| compound | case | method | remark | result |
|---|---|---|---|---|
| diamond cubic silicon | C_Si–Ni_i complex, charge 0, Cs symmetry, local vibrational mode: the 2nd highest of 3 found about its light atoms | PBEsol at r²SCAN's lattice | further local modes may be missing | harmonic wavenumber (64-site cell, one k-point) 583 cm-1 |
| hydroxylated m-HfO2(-111) with 2.3 terminal and 2.3 bridging OH groups per nm² | band of the Hf-O stretch of OH bonded to Hf (mixed with the motion of the slab's own bonds; one mode per cell) at the reacting site before the step O-H* + ZnEt2 → O-ZnEt* + C2H6, computational cell 1.3 nm² in area | rev-vdW-DF2 | such values missed their lab check in r2SCAN+rVV10; less sure, as it couples to atoms that were held | harmonic wavenumber 518 cm-1 |